Within DFT-r2SCAN, a neutral Cu-on-Al antisite defect (Cu_Al) in AlCuTi (space group P-6m2, No. 187) (36-atom cell) is found to have a density of states N(E) averaged over approximately E_F ± 0.4 eV of 0.754 states/eV per atom.
A Mo substitutional on Ti (Mo_Ti) in RuTi2 (space group I4/mmm, No. 139) (1 in 18) was studied in r²SCAN-L, where its density of states N(E) averaged over approximately E_F ± 0.4 eV equals 0.881 states/eV per atom.
TiRh3 (space group Pm-3m) was studied in r²SCAN+rVV10, where its density of states N(E) averaged over approximately E_F ± 0.4 eV equals 0.831 states/eV per atom.
Neutral interstitial Au (Au_i) in Au3In (space group Pm-3m, No. 221) (32-atom cell) was studied in DFT (LDA), where its density of states N(E) averaged over approximately E_F ± 0.4 eV equals 0.305 states/eV per atom.
A neutral Al-on-Zn antisite in Cu3ZnAl2 (space group Imma) (24-atom cell) was studied in DFT (LDA), where its density of states N(E) averaged over approximately E_F ± 0.4 eV equals 0.212 states/eV per atom.
A Pt substitutional on Ge (Pt_Ge) in L12 Fe3Ge (1 in 8) was studied in LDA (VWN), where its density of states N(E) averaged over approximately E_F ± 0.4 eV equals 0.990 states/eV per atom, its spin polarisation near the Fermi level equals -34.84 %, its net spin magnetic moment per cell equals 50.98 μ_B and its highest spin moment of any atom equals 2.150 μ_B.
Within DFT-r2SCAN, an In substitutional on Ag (In_Ag) (site 2 of 3) in Ag5Pd3 (space group Cmmm, No. 65) (1 in 20) is found to have a density of states N(E) averaged over approximately E_F ± 0.4 eV of 0.313 states/eV per atom.
Within DFT-r2SCAN, a Mg substitutional on Pt (Mg_Pt) in Cu3Pt (space group Pm-3m, No. 221) (1 in 8) is found to have a density of states N(E) averaged over approximately E_F ± 0.4 eV of 0.329 states/eV per atom.
Au substituting for Si in BaSi2 (space group P6/mmm) (6.25% Au) was studied in DFT-r2SCAN, where its density of states N(E) averaged over approximately E_F ± 0.4 eV equals 0.450 states/eV per atom.
Ni substituting for Cu (next to 3 Ag and 9 Cu) in Co2AgCu3 (space group P3m1) (16.7% Ni) was studied in HISS (remark: doubtful: the cells may be in different spin or electronic states, so their differences needn't come from the stated change), where its density of states N(E) averaged over approximately E_F ± 0.4 eV equals 0.252 states/eV per atom, its spin polarisation near the Fermi level equals -14.21 %, its net spin magnetic moment per cell equals 8.381 μ_B and its highest spin moment of any atom equals 2.174 μ_B.
Ge substituting for Sn in La3RhAl3Sn2 (space group P31m) (1 in 6) was studied in HISS, where its density of states N(E) averaged over approximately E_F ± 0.4 eV equals 0.282 states/eV per atom.
Ag3Al2Au8 (space group Cmmm, No. 65) was studied in DFT (LDA), where its density of states N(E) averaged over approximately E_F ± 0.4 eV equals 0.310 states/eV per atom.
Within HSE06+D3(BJ), a Rh substitutional on Nb (Rh_Nb) in 2H-NbS2 (1 in 8) is found to have a density of states N(E) averaged over approximately E_F ± 0.4 eV of 0.304 states/eV per atom.
Within DFT-r2SCAN, the neutral Ni vacancy (Vac_Ni) in NiTa2V3 (space group R-3m, No. 166) (24-atom cell) is found to have a density of states N(E) averaged over approximately E_F ± 0.4 eV of 1.111 states/eV per atom.
Within r²SCAN+D3(BJ), CGe3Si3Sn (space group Pmm2, No. 25) is found to have a density of states N(E) averaged over approximately E_F ± 0.4 eV of 0.123 states/eV per atom.
A neutral Zn-on-Si antisite defect (Zn_Si) (site 1 of 3) in La2Rh3Si4Zn (space group P-4m2, No. 115) (40-atom cell) was studied in HISS, where its density of states N(E) averaged over approximately E_F ± 0.4 eV equals 0.482 states/eV per atom.